Simulation summary

Task: estimate the transition-state theory on rev-vdW-DF2//r2SCAN+rVV10 result for the etch step (*Ge)SiH2F + HF(g) → *GeH + SiH2F2(g) (HF breaking the last Si-Ge back bond) on Ge(111), with one H on each top Ge atom (1.25 nm² cell) (remark: r2SCAN+rVV10 missed its lab check on barriers).
Answer: log10 reaction rate (s⁻¹ per free site, from gas, 1 Torr, 25 °C) -13.3, log10 reaction rate (s⁻¹ per free site, from gas, 1 Torr, 250 °C) -6.6, log10 reaction rate (s⁻¹ per free site, from gas, 1 Torr, 600 °C) -2.9, log10 of the elementary-step rate constant in s⁻¹ from the adsorbed state at T = 25 °C -7.8 and log10 of the elementary-step rate constant in s⁻¹ from the adsorbed state at T = 250 °C 0.5

Q: What does RPBE give for the In monomer at an A step (square microfacet) on Hf(0001) (remark: the same calculation in r2SCAN+rVV10 missed its lab check on barriers; the slab's magnetism may be an artefact)?
A: The upper-terrace surface diffusion activation energy, hop mechanism is 0.118 eV, the activation energy for step descent via the exchange mechanism, starting at the upper edge is 0.673 eV and the Ehrlich–Schwöbel barrier via atomic exchange (saddle-point energy at the step minus that on the terrace) is 0.612 eV.

Q: What does optB88-vdW on rev-vdW-DF2 geometries give for an ordered monolayer of the carboxylic acid C12H25NO2 (R-COOH → RCOO* + H*, R = 11-aminoundecyl, H* on a surface anion) on bare (10-10)-oriented AlN surface (3.24 molecules per nm², 1 per cell) (remark: this kind of calculation missed its lab check; such changes were mostly too negative)?
A: The work function change upon coating (vacuum level shift, no band bending) is -2.24 eV.

Q: What does HSE06 ΔSCF on r2SCAN+rVV10 geometries give for a Ge atom (in C8H24GeO2SbSi2; bonded to 2 O and Sb, and to O of the surface) of the adsorbed product of the step O-Ge(OMe)3* + Sb(SiMe3)3 → O-Ge(OMe)2(Sb(SiMe3)2)* + SiMe3(OMe) (earlier: Ge(OMe)4 binds at O-H and loses OMe as MeOH) on OH-terminated α-cristobalite SiO2(101) bearing 4.9 single Si–OH groups per square nanometer (coverage 0.61 per nm²) (remark: not checked against measurements; a 3p hole stands in for the 3d one; the product may have lower forms; less sure, as electrons probably drifted into a level that the hole pulls down)?
A: The core-level Ge 3d5/2 binding-energy shift (relative to Ge bonded to 4 O in gaseous Ge(OMe)4) is -0.41 eV.

Q: What does HSE06 on r2SCAN+rVV10 geometries give for perovskite SrZrO3 with 1 Bi for Sr and 1 Na for Sr in 8 formula units (lowest arrangement found, stress-free, space group P1) (remark: not checked against measurements; functionals give different space groups)?
A: The calculated Eg is 4.98 eV.

Q: What does r2SCAN-D4//ωB97X-D3(BJ) give for the product complex of the gas-phase protolysis Rh(Me-amd)(CO)2 + PH3 → Rh(PH2)(CO)2 + HMe-amd (singlet; HMe-amd: N,N'-dimethylacetamidine, Me-amd: N,N'-dimethylacetamidinate) (remark: not checked against measurements)?
A: The ΔH(298 K) relative to separated reactants is -75.2 kJ/mol.

Task: estimate the LC-ωPBE-D3(BJ)/SMD//B3LYP-D4 result for the aqueous cleavage of the Si-Ge bond of SiH-Ge at a corner of a ten-atom cage cut from silicon and capped with H, as on a (111) face, with Si elsewhere (a cluster model of SiGe) by HF (3 further explicit waters, etchant at 1 mol/L, associative path) (remark: this method missed its lab check; rough, as its top isn't a saddle; ωB97M-V's barriers for Ge and SiGe are far above those from measured etch rates).
Answer: activation free energy at 25 °C (largest rise from the reactants or any earlier minimum) 137.8 kJ/mol and base-10 logarithm of the per-bond Eyring rate in s⁻¹ at 25 °C and an etchant concentration of 1 mol L⁻¹ -11.4

Task: estimate the HSE06 on r2SCAN geometries result for an O atom (bonded to 3 In and 1 Zn at 2.01 to 2.27 Å) in amorphous indium gallium zinc oxide with an atomic ratio of In:Ga:Zn = 5:1:3 (defect-free, quenched sample 6) (remark: such values missed their lab check; a learned potential made the glass).
Answer: ¹⁷O quadrupolar coupling constant C_Q -2.93 MHz

Q: What does DFT-r2SCAN give for a Zn atom (bonded to 4 O; 3.49 Å from the defect) at an O vacancy holding one H (charge +1; as H on metal; the missing O was bonded to 2 Ga and 1 Zn; nearest metals Ga at 1.6 Å, Ga at 2.0 Å, Zn at 2.5 Å, Zn at 3.1 Å and Zn at 3.3 Å) in a-Ga-Zn-O (cation ratio Ga:Zn = 1:1) (remark: not checked against measurements; a learned potential made the glass; without the cell's charged background, about 0.2 eV higher per unit of positive charge; with the core hole its sign may differ)?
A: The initial-state ΔBE(Zn 1s) vs. the Zn mean in the defect-free film is 0.34 eV and the initial-state chemical shift of the Zn 1s XPS binding energy from the same atom's defect-free value is -0.11 eV.

Task: estimate the DD-r2SCAN result for Mg on Hf's site next to a vacancy of O in HfZrO4 in Pc (an ordered alloy, in its lowest form at each charge) (remark: the supercell may bias an open shell's anisotropy; a doubtful electronic state; not checked against measurements).
Answer: ∂E^f/∂ε_biax, (001) plane, tensile ε > 0, q = -1, EF = VBM 29 meV/% and formation energy strain slope, uniaxial tension ∥ [100], q = -1, EF − E_VBM = 0 44 meV/%

Task: estimate the rev-vdW-DF2 result for adsorbed SiF3N(CH3)2 splitting into adsorbed N(CH3)2 and SiF3 on the C54-TiSi2(131) slab (Si/Ti-terminated, axes a < b < c) (remark: not checked against measurements).
Answer: energy change of the surface reaction, each species adsorbed on its own -0.80 eV

Q: What does RPBE give for Cl on Se's site next to a vacancy of W in 2H-WSe2 in P63/mmc (2H polytype, at the measured lattice, charge 0, C1 but nearly Cs symmetry, atom: the defect's Cl, with 2 W as neighbours) (remark: the ground state's spin is unsure)?
A: The largest wavenumber from the one-atom partial Hessian (rest of the lattice frozen) is 278 cm⁻¹.

Q: What does HSE06 on r2SCAN geometries give for an O atom (bonded to 2 Ga and 1 Zn; 4.00 Å from the defect) at interstitial H (charge -1; as H on metal; nearest metals Zn at 1.6 Å, Ga at 1.9 Å, Ga at 2.7 Å, Zn at 2.7 Å and Zn at 3.6 Å) in amorphous indium gallium zinc oxide with an atomic ratio of In:Ga:Zn = 1:3:2 (remark: such values missed their lab check; a learned potential made the glass; usually not the lowest form at this charge)?
A: The ¹⁷O quadrupolar coupling constant C_Q is 6.16 MHz.

Q: What does DFT-r2SCAN give for diffusion of interstitial platinum in calcium fluoride (CaF2) in Fm-3m (path: the lowest for long-range travel, charge 0) (remark: a rival form or path lies close; it may have changed its form; not checked against measurements)?
A: The lowest migration barrier over all orientations under -2% biaxial strain in the (001) plane is 0.771 eV.

Q: What does PBEsol on HSE06 geometries give for the (B(Ga)–Sc(Ga)) defect complex in wurtzite gallium nitride in P63mc (charge +1, spin 1/2, about Cs symmetry, nucleus: Ga with 4 N at 1.92 to 1.94 Å, 1.94 Å from the atom with the most spin, mean of 2 alike)?
A: The ⁶⁹Ga quadrupole coupling constant is 10.2 MHz and the atomic spin population (Voronoi partitioning) is -0.001 electrons.

Q: What does r2SCAN molecular dynamics give for the recoil ejection of Si(NH2)2 from the surface of NH2/NH-terminated a-Si3N4, reconstructed, then dosed with HF at 1.7 nm⁻² (kick along the outward normal to the group Si(NH2)2 as a whole, which has 2 Si-N bonds to the surface and whose Si lies 1.98 Å below the highest atom, 1.16 nm² cell at 0 K) (remark: not checked against measurements; a learned potential made the glass)?
A: The estimated final outward KE of escaped Si(NH2)2 following a recoil of 13.83 eV is 0.47 eV and the estimated final outward KE of escaped Si(NH2)2 following a recoil of 15.82 eV is 3.45 eV.

Q: What does r2SCAN on HSE06 geometries give for the (N(O)–H(i)) defect complex in α-quartz germanium dioxide (charge +1, spin 1/2, about C1 symmetry, nucleus: O with 2 Ge at 1.73 to 1.75 Å, 2.73 Å from the atom with the most spin)?
A: The ¹⁷O quadrupole coupling constant is -7.10 MHz and the atomic spin population (Voronoi partitioning) is 0.035 electrons.

Task: estimate the DFT-HSE06 result for the (Al(Hf)–Ta(Hf)) defect complex in ferroelectric orthorhombic hafnium oxide (charge +1, spin 1/2, about C1 symmetry, nucleus: Ta with 7 O at 1.93 to 2.26 Å, part of the defect, 4.19 Å from the atom with the most spin) (remark: the electron may be partly the host's own).
Answer: atomic spin population (Voronoi partitioning) 0.000 electrons

Task: estimate the LC-ωPBE-D3(BJ)/SMD//B3LYP-D4 result for the aqueous cleavage of the Si-H bond of SiH(OH)2-H by water (3 further explicit waters, in pure water, associative path) (remark: this method missed its lab check; the change with temperature is unreliable).
Answer: common logarithm of the transition-state theory (TST) rate per bond per second in pure water at 80 °C -3.8 and common logarithm of the transition-state theory (TST) rate per bond per second in pure water at 160 °C -2.3

Q: What does r2SCAN+rVV10//rev-vdW-DF2 give for the reaction Ru(dmpd)2* + O* → Ru(dmpd)* + CH3C(CH2)CHC(CH3)CH2O* on Ru(0001) precovered with 5.0 O per nm² (1.59 nm² cell, dmpd: 2,4-dimethylpentadienyl) (remark: the same calculation in rev-vdW-DF2 missed its lab check on clean surfaces' barriers; the barrier may be far too high, as the path may not begin at the reactant's lowest pose; the path may rise further; only an estimate, as no saddle converged)?
A: The Ea relative to separately adsorbed reactants is 1.24 eV.

Task: estimate the r2SCAN+rVV10 result for rock salt ZnO with S on 4.17% of the anion sites (stress-free, Zn48O46S2 cell).
Answer: Bader charge of Zn (average) 1.32 e, Bader charge of O (average) -1.33 e and Bader charge of S (average) -1.03 e

Task: estimate the r2SCAN+rVV10 result for an unsupported 6-cation-layer ZrO2 (-111) slab cleaved from the monoclinic P21/c phase (bare, doped with 2 In for Zr and 1 O vacancy per 44 Å² cell, dopants in the outermost cation layer) (remark: this method missed its lab check).
Answer: energy change on moving In from the film's middle to the site, negative if favorable -0.864 eV per In

Task: estimate the r2SCAN+rVV10 result for an unsupported 6-cation-layer HfO2 (-111) slab cleaved from the monoclinic P21/c phase (with 2 H2O taken up on each face, doped with 1 Ti for Hf per 44 Å² cell, dopants in the second cation layer) (remark: not checked against measurements; sensitive to the arrangement of H; the k-mesh can miss a band edge).
Answer: depth of the valence band maximum below the vacuum level of the face near the dopants 6.64 eV, far-side ionization potential (IP) 6.43 eV, E_vac − E_CBM at the surface near the dopants 3.26 eV, depth of the conduction band minimum below the vacuum level of the far face 3.05 eV and calculated Eg (counting any surface states) 3.38 eV

Q: What does LAK on r2SCAN geometries give for an In atom (neighbours O at 2.05, 2.11, 2.13, 2.25 and 2.26 Å; nearest metal Ga at 3.01 Å; 5.11 Å from the defect) at an O vacancy with one H 3.7 Å away (charge 0; as H on metal; the missing O was bonded to 3 Ga; the metals nearest to the vacant site are Ga at 1.8 Å, Ga at 1.9 Å, In at 2.7 Å, Ga at 2.9 Å and Ga at 3.8 Å) in a-In-Ga-O (cation ratio In:Ga = 1:2) (remark: not checked against measurements; a learned potential made the glass; the isotropic part lacks core polarization; this form is never the stable one in HSE06)?
A: The isotropic hyperfine interaction with the indium-115 nucleus is 62.3 MHz, the ¹¹⁵In hyperfine coupling tensor principal component (smallest in magnitude) is 60.9 MHz, the intermediate-magnitude principal value of the ¹¹⁵In hyperfine tensor is 61.2 MHz and the largest-magnitude principal value of the ¹¹⁵In hyperfine tensor is 64.8 MHz.

Q: What does DFT-r2SCAN give for an O atom (bonded to 1 In, 1 Ga and 1 Zn; 3.40 Å from the defect) at an O vacancy holding two H (charge +2; as one H on metal and a hydroxyl; the missing O was bonded to 1 In, 1 Ga and 1 Zn; nearest metals Zn at 1.9 Å, Ga at 1.9 Å, In at 2.3 Å, Ga at 3.3 Å and In at 3.7 Å) in amorphous indium gallium zinc oxide with an atomic ratio of In:Ga:Zn = 3:2:1 (remark: such values missed their lab check; a learned potential made the glass)?
A: The ¹⁷O quadrupolar coupling constant C_Q is 4.95 MHz and the asymmetry parameter of the nuclear quadrupole interaction is 0.70.

Task: estimate the CCSD(T)//ωB97X-D3(BJ) result for the ligand-exchange reaction SiH2(CH3)[N(CH3)2] + AlH3 → SiH3N(CH3)2 + AlH2(CH3) in the gas phase (remark: not checked against measurements).
Answer: enthalpy of the singlet transition state relative to the separated reactants at 298 K 56.0 kJ/mol

Q: What does B2GP-PLYP-D3(BJ)//ωB97X-D3(BJ) give for the gas-phase ion-pair formation e⁻ + V(NMe2) → V⁻ + NMe2⁺ (rearranged) + e⁻ (remark: not checked against measurements)?
A: The 0 K thermochemical threshold energy is 8.21 eV.

Task: estimate the optB88-vdW//rev-vdW-DF2 result for the reaction CoCp2* → Co(Cp)* + (Cp)* on Co/Si-terminated CoSi(100) precovered with 5.1 CH3 per nm² (1.56 nm² cell) (remark: the same calculation in rev-vdW-DF2 missed its lab check on clean surfaces' barriers; a lower path may have been missed; DFT didn't follow the whole path).
Answer: energy barrier for the surface reaction from the adsorbed initial state 1.92 eV and apparent activation energy relative to the gas-phase reactant 0.90 eV

Q: What does rev-vdW-DF2 give for HfH(NH)Cl adsorbed on Hf/N-terminated HfN(100)?
A: The Bader net charge Q_ads is -0.74 e, the ΔΦ_ads at an area of 1.03 nm² per adsorbate is 0.37 eV and the largest harmonic frequency of the adsorbed species is 3447 cm⁻¹.

Task: estimate the r2SCAN+rVV10 result for Hf(NMe2)4 adsorbed on bare anatase TiO2(001) (coverage 0.78 per nm², intact) (remark: the real surface's reconstruction is left out; the surface is metastable, as it has a lower form; at best metastable, as a reacted form is lower in r2SCAN+rVV10; a bond of the surface opens).
Answer: sum of the net atomic Bader charges over the adsorbate 0.38 e and shift in the local vacuum level above the surface upon adsorption -0.05 eV

Q: What does B3LYP-D4/C-PCM give for H3O⁺-mediated Zr–O bond hydrolysis in Zr(OH)3–OZr(OH)3 (ZrO2 cluster model) in aqueous solution (no further explicit waters, etchant at 1 mol/L, hydrolysis) (remark: this method missed its lab check; the metal has fewer neighbors than in many solids, so may react far more easily than its film; the metal may hold too few waters; with so few waters the barrier may be far off; ωB97M-V's barriers on metals are below measured ones; forms with a further bridge, which can be much lower, were left out)?
A: The rise in G at 25 °C evaluated between the same two points as the ωB97M-V barrier is 56.8 kJ/mol.

Task: estimate the ωB97X-D3(BJ) result for gaseous Mg(OH)(Me-amd) (name: (N,N'-dimethylacetamidinato)(hydroxo)magnesium).
Answer: zero-point energy 3.933 eV